Computed values

Within r²SCAN+rVV10, the monoclinic Sb2AsS2(20-1)/t-ZrO2(001) interface is found to have a work of separation of 0.36 J/m², a shortest distance across of 2.84 Å and an interface dipole of -0.04 eV.